Calculated properties

With r²SCAN, we obtain for cubic Sr₄Ga₂Al₃Ge₁₈ (P23) a mean atomic volume of 23.0 Å3/atom.